{"compound": "AsSeCl", "space_group": "#12", "system": "under an applied pressure of 2 GPa", "method": "PET-MAD-S 1.6+D3(BJ) (machine-learned potential)", "lowest optical phonon frequency at Γ (imaginary shown as negative) [cm⁻¹]": 62.80}
{"compound": "Ti3WNi2", "space_group": "#123", "method": "DFT (PBEsol)", "lowest optical phonon frequency at Γ (imaginary shown as negative) [cm⁻¹]": 93.97}
{"compound": "SrCu", "space_group": "#166", "method": "PET-MAD-S 1.6 (machine-learned potential)", "lowest optical phonon frequency at Γ (imaginary shown as negative) [cm⁻¹]": 72.29}
{"compound": "CdAgBi", "space_group": "#186", "method": "DFT (r2SCAN)", "lowest optical phonon frequency at Γ (imaginary shown as negative) [cm⁻¹]": 35.17}
{"compound": "ScSi2", "space_group": "Cmcm", "method": "DFT (r2SCAN)", "lowest optical phonon frequency at Γ (imaginary shown as negative) [cm⁻¹]": 158.8}
{"compound": "ScInSb2S6", "space_group": "R3m", "system": "+3% biaxial strain in the (0001) plane, other dimensions held", "method": "r²SCAN+rVV10", "lowest optical phonon frequency at Γ (imaginary shown as negative) [cm⁻¹]": -27.84}
{"compound": "Y2Cl2I3Br", "space_group": "#1", "method": "DFT-LDA", "lowest optical phonon frequency at Γ (imaginary shown as negative) [cm⁻¹]": 36.97}
{"compound": "CaLaRhNi", "space_group": "Amm2", "method": "PET-OMat-S (machine-learned potential)", "lowest optical phonon frequency at Γ (imaginary shown as negative) [cm⁻¹]": 78.47}
{"compound": "elpasolite Rb2NaInF6", "method": "WC", "lowest optical phonon frequency at Γ (imaginary shown as negative) [cm⁻¹]": -60.50}
{"compound": "ordered CaAs0.25P2.75", "space_group": "#1", "method": "DFT (r2SCAN)", "lowest optical phonon frequency at Γ (imaginary shown as negative) [cm⁻¹]": 61.63}
{"compound": "Rb3RhH6", "space_group": "Fm-3m", "method": "DFT (r2SCAN)", "lowest optical phonon frequency at Γ (imaginary shown as negative) [cm⁻¹]": 78.13, "mean clamped-ion dielectric constant": 3.214, "mean long-wavelength refractive index": 1.793, "signed birefringence (nε − nω)": 0.000}
{"compound": "Ir2CdAl", "space_group": "#123", "system": "fixed Ir2ZnAl cell", "method": "DFT (r2SCAN)", "lowest optical phonon frequency at Γ (imaginary shown as negative) [cm⁻¹]": 128.4}
{"compound": "Pd4Ge", "space_group": "#65", "method": "DFT (r2SCAN)", "lowest optical phonon frequency at Γ (imaginary shown as negative) [cm⁻¹]": 99.36}
{"compound": "CuAu-type CuInS2", "system": "+1.5% isotropic strain within the (110) plane", "method": "SevenNet-l3i5+D3(BJ) (machine-learned potential)", "lowest optical phonon frequency at Γ (imaginary shown as negative) [cm⁻¹]": 59.69}
{"compound": "Mg3HgS4", "space_group": "Cmmm", "method": "PET-OMat-S (machine-learned potential)", "lowest optical phonon frequency at Γ (imaginary shown as negative) [cm⁻¹]": 59.25}
{"compound": "Hf4CuGa", "space_group": "#97", "method": "DFT (PBEsol)", "lowest optical phonon frequency at Γ (imaginary shown as negative) [cm⁻¹]": 79.61}